cubic In$_{2}$O$_{3}$, zinc–tin complex (Zn$_{In}$–Sn$_{In}$), charge +1, spin 1/2, on the In site with 6 O at a mean 2.19 Å and the In site with 6 O at a mean 2.19 Å, about C1 symmetry, nucleus: In with 6 O at 2.15 to 2.19 Å, 2.17 Å from the atom with the most spin / r2SCAN on HSE06 geometries (remark: a lower, rearranged state exists; the isotropic part lacks core polarization) / Fermi contact hyperfine parameter a of ¹¹⁵In: -119 MHz / ¹¹⁵In dipolar hyperfine coupling T (A∥ = A$_{iso}$ + 2T): -3.33 MHz